DFT results

Calculations on a rubidium telluride (111)/silver gallium selenide (103) junction with r²SCAN+rVV10 yield a work of separation of 0.452 J m⁻², a shortest interfacial contact distance of 2.65 Å and an interface dipole (ID) of -1.81 eV.
With HSE06 with spin–orbit coupling, we obtain for Ge0.9375Sn0.0625/Si0.4375Ge0.5625 on Si0.25Ge0.75(001) a band offset CBM(second layer) − CBM(first layer) of -0.174 eV, a band offset VBM(first layer) − VBM(second layer) of 0.507 eV, a calculated bandgap of the first layer of 0.521 eV and a calculated bandgap of the second layer of 0.855 eV.